Calculated properties

Crystal & Space group & Case & Functional & Remark & Result \\
\hline
scandium-doped HfO$_2$ in the polar Pca2_1 phase, Sc on 6.25% of cation sites with compensating V_O on 1.56% of O sites & - & fully relaxed Hf$_{30}$Sc$_2$O$_{63}$ supercell, one special quasi-random structure & DFT (PBEsol) & - & average clamped static dielectric constant 22.1; ε$_a$ at fixed strain (static, long axis) 19.8; constant-strain static dielectric constant, b-axis component 23.9; static dielectric constant parallel to the polarization axis c at constant strain 22.7 \\
amorphous HfO2 with 6.7 OH per nm² & - & reaction O-H* + HfCp(NMe2)3 → O-Hf(C5H5)(NMe2)2* + HNMe2 (HfCp(NMe2)3 = (cyclopentadienyl)tris(dimethylamido)hafnium) at a full inhibitor layer of ethanethiol (bound by EtSH + OH* → C2H5S* + H2O; 3.3 per nm²), 1.19 nm² cell, gas at 10 Pa & transition-state theory on HSE06-D3(BJ)//r²SCAN+rVV10 & not checked against measurements; a surface atom is drawn up, over an unknown barrier; an unconfirmed saddle; one patch of a glass that a learned potential made; with estimated vibrations & log10 of the net rate per site in s⁻¹ at 150 °C, ignoring competing reactions -1.9; log10 of the net rate per site in s⁻¹ at 250 °C, ignoring competing reactions -2.4; log10 of the net rate per site in s⁻¹ at 350 °C, ignoring competing reactions -2.7 \\
zinc-blende Ge$_{0.5}$Si$_{0.5}$ & - & iron atom occupying a germanium lattice site, ordered cell, 1 × 10²⁰ defects per cm³, each with charge -1 and 1 unpaired spin, no phonon scattering by free carriers & r²SCAN + T-matrix and Boltzmann transport & this method missed its lab check on dopants that give free carriers; leaves out scattering by the defect's spin or reorientation; rough, as its electronic state depends on the k-points; the real, disordered material conducts heat much less well & mean phonon-defect scattering rate at 0.5 THz (force-constant perturbation only) 1.1 ns⁻¹; mean phonon-defect scattering rate at 1 THz (force-constant perturbation only) 83 ns⁻¹; mean phonon-defect scattering rate at 1.5 THz (force-constant perturbation only) 260 ns⁻¹; mean phonon-defect scattering rate at 2 THz (force-constant perturbation only) 62 ns⁻¹; mean phonon-defect scattering rate at 3 THz (force-constant perturbation only) 56 ns⁻¹; mean phonon-defect scattering rate at 4 THz (force-constant perturbation only) 58 ns⁻¹ \\
pristine surface of amorphous InGaZnO$_4$ & - & O atom (bonded to C, and to Zn of the surface; accepting an H bond from O) of intact adsorbed hexafluoroacetylacetone (enol), adsorbed at an areal density of 0.86/nm² & r²SCAN ΔSCF on r²SCAN+rVV10 geometries & its lab check passed, but had no case like this; one small patch, and a learned potential made the glass; at best metastable, as a reacted form is lower; a bond of the surface opens & O 1s binding energy (referenced to the vacuum level of the adsorbate-free surface, calibrated to one measured line) 538.02 eV; O 1s core-level shift with respect to the substrate line 1.99 eV; initial-state contribution to the substrate-referenced oxygen 1s binding-energy shift 0.98 eV; screening component of the substrate-referenced oxygen 1s binding-energy shift 1.01 eV \\
surface reaction C$_2$H$_5$(ads) → C$_2$H$_4$(ads) + H(ads) on Co/Si-terminated CoSi(100) with 15.4 Si adatoms per nm² & - & surface cell area 1.17 nm² & optB88-vdW//rev-vdW-DF2 & not checked against measurements; the surface itself rearranges; the layer rearranges into a higher form than its reference, and a lower one may exist & reaction energy for separately adsorbed reactants and products -0.20 eV \\
missing N atom at the 180° domain boundary on (21$\bar{3}$0) in wurtzite-phase AlN & - & IDB*-type domain wall, kink period 2½ cells, stepping by propagation of existing kinks, biaxially strained +2% normal to the polar direction, charge +1, one defect for every 82 Å² of wall & HSE06 on r²SCAN+rVV10 geometries & not checked against measurements; uncorrected for its images' field, which can attract the wall & E$_a$ for the wall step through the defect, easier direction 0.502 eV; migration barrier for the domain-wall step through the defect, harder direction 0.503 eV; maximum cumulative energy rise as the domain wall passes the defect, easier direction 1.002 eV; overall DW propagation barrier across the defect site (harder direction) 1.035 eV \\
tungsten at the (11$\bar{2}$2)[1$\bar{1}$00] symmetric tilt grain boundary in hcp ruthenium & - & solute concentration at the boundary of 1 atom/0.95 nm² & r2SCAN meta-GGA & not checked against measurements; the host has moments that may be an artifact & FS segregation energy with the solute in its most stable site on either fracture surface, substitutional site in bulk Ru as zero (negative = bound) -0.30 eV \\
neutral Ti atom interacting with a neutral Ge atom in vacuum & - & spin treatment: unrestricted, state: lowest found & scalar-relativistic r²SCAN & - & N↑ − N↓ at 2.2 Å separation 4 \\
4-atom Co cluster on clean beta-phase Mo$_2$N(001) & - & - & DFT (PBEsol) & the same calculation in r2SCAN+rVV10 missed its lab check; reactions weren't searched for, so a lower one may exist & energy difference E(surface bonds broken) − E(lowest intact form) -0.32 eV \\
Cd-doped wurtzite ZnO with Cd on 25% of cation sites & - & (0001) film, +1% epitaxial strain, one Zn$_{36}$Cd$_{12}$O$_{48}$ SQS supercell, single-domain state & r²SCAN+rVV10 & not checked against measurements & piezoelectric stress constant e33 1.61 C m⁻²; piezoelectric stress constant e31 -0.61 C m⁻²; piezoelectric stress constant e15 -0.50 C m⁻²; substrate-clamped piezoelectric coefficient (e$_{31}$,f) -1.68 C m⁻² \\
tetragonal InCuPt$_2$ & P4/mmm & - & r²SCAN + SOC + Boltzmann transport & the same calculation in r2SCAN missed its lab check & electron-phonon resistivity at 673 K along [100] 23.5 micro-ohm cm; electron-phonon resistivity at 673 K along [001] 13.7 micro-ohm cm; direction-averaged phonon-limited resistivity at 673 K 19.0 micro-ohm cm \\
IrAl & Pm-3m & Hf on Ir's site at the antiphase boundary on (110), with a shift of 1/2[1-11], after sliding sideways from the ideal structure & r2SCAN meta-GGA & not checked against measurements & segregation energy at the site closest to the fault plane (negative = bound) -1.801 eV \\